| formula | system | method | remark | result |
|---|---|---|---|---|
| NCO⁻ formation from MgCl(NCO) by gas-phase DEA with loss of neutral MgCl | - | B2GP-PLYP-D3(BJ)//ωB97X-D3(BJ) | not checked against measurements | thermochemical threshold energy at 0 K 1.20 eV |
| N-covered TaSi2(10-12) surface with Si termination (atomic N adlayer) | slab area 1.53 × 10⁻¹⁴ cm² per cell | optB88-vdW//rev-vdW-DF2 | not checked against measurements | mean formation energy per adsorbate (0.7 per nm², against N2(g)) -1.45 eV; mean formation energy per adsorbate (2.0 per nm², against N2(g)) -1.41 eV |
| H-covered Si(001)-2×1, with one Ge atom just under the site | reaction PH3(g) + H* → PH2* + H2(g) (exchange with a surface group; the two bonds swap partners) at a surface Si atom, slab model with a 2.36 nm² lateral cell | ωB97M-V//r2SCAN+rVV10 | not checked against measurements | activation barrier (from the adsorbed state) 2.57 eV; transition-state energy (relative to the separated reactants) 2.29 eV; reverse barrier (from the adsorbed products) 2.54 eV; overall barrier (largest rise from any state to a later one, desorption included) 2.57 eV |
| Na adatom on free-standing O-doped 1H-WSe2 monolayer (one upper-face Se replaced by O) | adsorbed state for incidence from below | r2SCAN+rVV10 | this method missed its lab check | height above the sheet's mid-plane -3.76 Å |